- RhSn (11-20) surface (space group #194), 7.8 Å slab: MS-B86bl work function 4.27 eV
- TiTa₂Nb₂ (100) surface (space group #12), 6.7 Å slab: SG4 work function 3.83 eV
- ScCuIn (11-20) surface (space group #194), 9.0 Å slab: DFT-LDA work function 4.50 eV
- NbNi₃ (0001) surface (space group #194), 6.4 Å slab: r2SCAN+rVV10 work function 4.94 eV
- TaRh₂Al (100) surface (space group #139), 10.1 Å slab: HSEsol work function 4.71 eV
- In₃Sb₂ (10-10) surface (space group #164), 8.5 Å slab: r²SCAN (remark: doubtful) work function 4.40 eV
- NbSe₅, Br_Se (next to 1 Nb and 2 Se) in a sheet, on 1 of 30 sublattice sites: HSE work function 4.38 eV
- Sn6S2SeTe3 (space group C2/m), (010) surface, 6.4 Å film: LAK work function 4.17 eV
- ScHf4Rh5 (space group P4/mmm), (110) surface, 4.6 Å film: r2SCAN+SOC work function 3.90 eV
- Mn₂ZnC, (11-20) surface slab, ~8 Å thick, indexed on the ordered crystal's axes, outermost Mn replaced by Cu: HSE (remark: doubtful) work function 4.45 eV
- VHf₂TaC₄ (11-20) surface (space group #166), 7.9 Å slab: GGA-PBEsol work function 3.84 eV
- Mg₃RhAg₂, (101) surface slab, ~9 Å thick, indexed on the ordered crystal's axes, outermost Ag replaced by Au: r²SCAN work function 3.94 eV
- Sc₂Pd₂Ge₃ (110) surface (space group #63), 7.8 Å slab: MVS work function 3.53 eV
- GdLa₂O₃, (10-10) surface slab, ~9 Å thick, indexed on the ordered crystal's axes, outermost La replaced by Lu: HSE (remark: doubtful) work function 3.37 eV
- Ni2AuIn2 (space group P4/mbm), (100) surface, 10.3 Å film: r2SCAN+rVV10 work function 4.32 eV
- LaSnO (100) surface (space group #129), 6.1 Å slab: GGA-PBEsol work function 2.67 eV
- CaPtP (11-20) surface (space group #187), 22.1 Å slab: optB86b-vdW work function 4.12 eV
- SrPt₂CuSi₂, (10-10) surface slab, ~11 Å thick, indexed on the ordered crystal's axes, outermost Pt replaced by Pd: HSE (remark: doubtful) work function 4.35 eV
- Hf₆GaP₂ (10-10) surface (space group #189), 12.3 Å slab: r²SCAN work function 3.76 eV
- In₅AsSb₄ (11-20) surface (space group #166), 4.2 Å slab: r²SCAN work function 4.60 eV
- NiGe2 (space group Fm-3m), (110) surface, 10.0 Å film: r²SCAN work function 4.73 eV
- ZrNbNiP (010) surface (space group #11), 5.3 Å slab: HSE work function 3.54 eV
- SnPS3, Tl substituting for Sn in a sheet, 16.7% Tl: SCAN work function 5.77 eV
- WMo₄Si₃ (101) surface (space group #140), 4.4 Å slab: r2SCAN+SOC work function 4.51 eV
- Cu₃In (100) surface (space group #139), 5.7 Å slab: HSE work function 4.33 eV
- CaAg₂GaS₄ (100) surface (space group #121), 16.9 Å slab: DFT-LDA work function 6.32 eV
- FeCoSi (10-10) surface (space group #189), 15.2 Å slab: HSE (remark: doubtful) work function 4.25 eV
- Fe₆Co (001) surface (space group #139), 9.8 Å slab: BEEF-vdW work function 4.09 eV
- Ag₂Cu₂In (10-11) surface (space group #166), 5.0 Å slab: r²SCAN (remark: doubtful) work function 4.16 eV
- Ta2Al (space group I4/mcm), (101) surface, 9.9 Å film: GGA-PBEsol work function 4.26 eV
- HfWN (11-20) surface (space group #156), 4.7 Å slab: GGA-PBEsol work function 3.19 eV
- Zr₂MoGe₂ (100) surface (space group #127), 6.8 Å slab: r²SCAN work function 3.95 eV